DFT results

1. gaseous SiH(NsBu2), name: (di-sec-butylamido)hydridosilicon: ωB97X-D3(BJ) Hirshfeld charge on the Si atom 0.12 e, Hirshfeld charge on the lone H on the central Si -0.11 e, Hirshfeld charge on the di-sec-butylamido ligand -0.01 e
2. gaseous SiMe(vinyl), name: methyl(vinyl)silicon: ωB97X-D3(BJ) Hirshfeld charge on the Si atom 0.21 e, Hirshfeld charge on the methyl ligand -0.11 e, Hirshfeld charge on the vinyl ligand -0.10 e
3. gaseous SiMe3(NiPr2), name: (diisopropylamino)trimethylsilane: ωB97X-D3(BJ) Hirshfeld charge on the Si atom 0.40 e, Hirshfeld charge on each methyl ligand -0.10 e, Hirshfeld charge on the diisopropylamido ligand -0.09 e
4. gaseous SiMe(CF3)⁺, doublet, cation of: methyl(trifluoromethyl)silicon: ωB97X-D3(BJ) Hirshfeld charge on the Si atom 0.74 e, Hirshfeld charge on the methyl ligand 0.17 e, Hirshfeld charge on the trifluoromethyl ligand 0.09 e, Hirshfeld spin population on the Si atom 0.69, Hirshfeld spin population on the methyl ligand 0.13, Hirshfeld spin population on the trifluoromethyl ligand 0.18
5. gaseous Si(NH2)⁻, triplet, anion of: amidosilicon: ωB97X-D3(BJ) (remark: a ground state's spin is unsure; the ion is at best metastable) Hirshfeld charge on the Si atom -0.71 e, Hirshfeld charge on the amido ligand -0.29 e, Hirshfeld spin population on the Si atom 1.80, Hirshfeld spin population on the amido ligand 0.20
6. gaseous SiCl2(OH2)⁺, doublet, cation of: aquadichlorosilicon: ωB97X-D3(BJ) Hirshfeld charge on the Si atom 0.48 e, Hirshfeld charge on each Cl atom 0.03 e, Hirshfeld charge on the aqua ligand 0.46 e, Hirshfeld spin population on the Si atom 0.69, Hirshfeld spin population on each Cl atom 0.13, Hirshfeld spin population on the aqua ligand 0.06
7. gaseous Si(NMe2)2(OEt)⁻, singlet, anion of: bis(dimethylamido)(ethoxo)silicon: ωB97X-D3(BJ) Hirshfeld charge on the Si atom 0.02 e, least positive Hirshfeld charge on one dimethylamido ligand -0.35 e, most positive Hirshfeld charge on one dimethylamido ligand -0.34 e, Hirshfeld charge on the ethoxo ligand -0.34 e
8. gaseous SiF2(NH2)⁺, singlet, cation of: amidodifluorosilicon: ωB97X-D3(BJ) Hirshfeld charge on the Si atom 0.97 e, Hirshfeld charge on each F atom -0.08 e, Hirshfeld charge on the amido ligand 0.19 e
9. gaseous SiF2(NHtBu), name: (tert-butylamido)difluorosilicon: ωB97X-D3(BJ) Hirshfeld charge on the Si atom 0.42 e, Hirshfeld charge on each F atom -0.20 e, Hirshfeld charge on the tert-butylamido ligand -0.01 e, Hirshfeld spin population on the Si atom 0.71, Hirshfeld spin population on each F atom 0.07, Hirshfeld spin population on the tert-butylamido ligand 0.16
10. gaseous SiH(NHtBu)2, name: bis(tert-butylamido)hydridosilicon: ωB97X-D3(BJ) Hirshfeld charge on the Si atom 0.24 e, Hirshfeld charge on the lone H on the central Si -0.09 e, least positive Hirshfeld charge on one tert-butylamido ligand -0.10 e, most positive Hirshfeld charge on one tert-butylamido ligand -0.06 e, Hirshfeld spin population on the Si atom 0.68, Hirshfeld spin population on the lone H on the central Si 0.07
11. gaseous SiF(SH)⁺, doublet, cation of: fluoro(sulfanyl)silicon: ωB97X-D3(BJ) Hirshfeld charge on the Si atom 0.78 e, Hirshfeld charge on the F atom -0.09 e, Hirshfeld charge on the sulfanyl ligand 0.31 e, Hirshfeld spin population on the Si atom 0.69, Hirshfeld spin population on the F atom 0.07, Hirshfeld spin population on the sulfanyl ligand 0.24
12. gaseous Si(NCO)2, name: bis(isocyanato)silicon: ωB97X-D3(BJ) Hirshfeld charge on the Si atom 0.38 e, Hirshfeld charge on each isocyanato ligand -0.19 e
13. gaseous Si(OH)(OEt)⁺, doublet, cation of: ethoxo(hydroxo)silicon: ωB97X-D3(BJ) Hirshfeld charge on the Si atom 0.81 e, Hirshfeld charge on the hydroxo ligand 0.04 e, Hirshfeld charge on the ethoxo ligand 0.15 e, Hirshfeld spin population on the Si atom 0.71, Hirshfeld spin population on the hydroxo ligand 0.13, Hirshfeld spin population on the ethoxo ligand 0.16
14. gaseous SiI(OMe)⁺, doublet, cation of: iodo(methoxo)silicon: ωB97X-D3(BJ) Hirshfeld charge on the Si atom 0.63 e, Hirshfeld charge on the I atom 0.27 e, Hirshfeld charge on the methoxo ligand 0.10 e, Hirshfeld spin population on the Si atom 0.60, Hirshfeld spin population on the I atom 0.28, Hirshfeld spin population on the methoxo ligand 0.12
15. gaseous SiF3(NEt2)⁺, doublet, cation of: (diethylamino)trifluorosilane: ωB97X-D3(BJ) Hirshfeld charge on the Si atom 0.70 e, Hirshfeld charge on each F atom -0.14 e, Hirshfeld charge on the diethylamido ligand 0.70 e, Hirshfeld spin population on the Si atom 0.04, Hirshfeld spin population on each F atom 0.01, Hirshfeld spin population on the diethylamido ligand 0.94
16. gaseous SiBr(OMe)⁻, doublet, anion of: bromo(methoxo)silicon: ωB97X-D3(BJ) Hirshfeld charge on the Si atom -0.24 e, Hirshfeld charge on the Br atom -0.42 e, Hirshfeld charge on the methoxo ligand -0.34 e, Hirshfeld spin population on the Si atom 0.82, Hirshfeld spin population on the Br atom 0.07, Hirshfeld spin population on the methoxo ligand 0.11